We ran DFT-r2SCAN on an In atom (bonded to 4 O; 3.54 Å from the defect) at an O vacancy (charge 0; the missing O was bonded to 1 In, 1 Ga and 2 Zn; nearest metals Ga at 1.6 Å, Zn at 1.8 Å, In at 2.2 Å, Zn at 2.6 Å and Ga at 3.5 Å) in a-InGaZnO4 (low density, 5.53 g/cc) (remark: such values missed their lab check, which had only other elements; a learned potential made the glass) and found that its ¹¹⁵In quadrupolar coupling constant C_Q is -182 MHz and its quadrupolar asymmetry is 0.78.